Simulation summary

formula & symmetry & case & theory & remark & result \\
\hline
La3SbS6 & Cmc21 & Mg on La's site, site 8b at 0.19 0.4 0.08, in the growth that favours it most & r2SCAN+rVV10 with HSE06 band edges & further charges may be stable & ΔH_f (E_F = E_VBM + E_g/2) 0.66 eV \\
GaFe3Ge2 & P6/mmm, #191 & (10-11) slab, terminated by a half-occupied layer of Fe over Ge & DFT-r2SCAN & - & displacement of surface iron atoms away from the middle of the slab -0.12 angstrom \\